First-principles data

Crystal & Space group & Theory & Calculated bandgap energy [eV] \\
\hline
ordered Hf0.5Zr0.25Ti0.25N & P4mm & HISS & 0.0 \\